Calculated properties

At the LDA level, tetragonal RuCoCuAl (#99) shows a magnetic moment per atom of 0.36 μ_B/atom.
According to PBEsol, Ti4CoS8 (C2/m) has a magnetic moment per atom of 0.06 μ_B/atom.